Calculated properties

SrLa2Ga2O7 (I4/mmm, no. 139) / r2SCAN / average volume per atom 12.8 A^3/atom
VOs (Pm-3m) / r2SCAN / average volume per atom 13.6 A^3/atom
Rh7AsP3 (I4/mmm, no. 139) / r2SCAN / average volume per atom 15.2 A^3/atom
TlLa15AcIr15O48 (P1, no. 1) / r2SCANh / average volume per atom 12.8 A^3/atom